First-principles data

Q: What does G0W0 from r2SCAN (with r2SCAN's spin-orbit coupling added) give for CdZn2Te3 (Cc)?
A: The calculated minimum direct band gap (G0W0+SOC) is 1.96 eV and the calculated G₀W₀+SOC gap difference Eg(direct) − Eg(fundamental) is 0.00 eV.

Q: What does r2SCAN+U give for neutral V_O in trigonal barium cobalt niobate (Ba₃CoNb₂O₉) (No. 164)?
A: The total magnetic moment difference (cell with one vacancy minus perfect cell) is 2 Bohr magnetons.

Q: What does HSE06 give for tetragonal BeHgSi₂As₄ (No. 82)?
A: The calculated direct band gap is 1.86 eV, the calculated energy gap including spin-orbit interaction is 1.55 eV, the density ρ is 5.51 g cm⁻³ and the energy relative to competing phases is 48 meV atom⁻¹.

Q: What does r2SCAN+rVV10 give for Mg3MnTe4 (Pmn21)?
A: The calculated VBM–CBM gap is 2.62 eV.